Simulation summary

crystal	space group	system	method	remark	mean outward displacement of first-shell atoms from the defect site [Å]	displacement d_max of the most displaced host atom [Å]
ZrTi2GeO8	Cmm2	neutral Ti vacancy (site 1 of 2), 48-atom cell	r²SCAN	-	0.148	0.188
TaNb₃W₂C₃	P3m1	neutral antisite Ta on the W sublattice (TaW) (site 1 of 2), 36-atom cell	r²SCAN	-	0.016	0.024
BaMnS2O8	P321	neutral Mn-on-S antisite, 36-atom cell	r²SCAN	-	0.192	0.725
ordered InP₀.₈₇₅As₀.₁₂₅	Amm2	neutral In monovacancy (VIn) (site 2 of 6), 32-atom cell	r²SCAN	-	-0.142	0.157
Au₃Ag₂In	Pmmn	neutral antisite In on the Ag sublattice (InAg), 24-atom cell	r²SCAN	-	0.024	0.096
MgPt₅Sn	P4/mmm	neutral antisite Mg on the Pt sublattice (MgPt) (12-fold site), 28-atom cell	r²SCAN	-	0.003	0.095
V₃GaN	Cmcm	neutral Ga monovacancy (v_{Ga}), 30-atom cell	r²SCAN	-	-0.088	0.156
ScBiFe₂O₆	Amm2	neutral O monovacancy (VO) (next to 2 Fe and 1 Sc), 30-atom cell	HSE06	not the ground state	0.116	0.307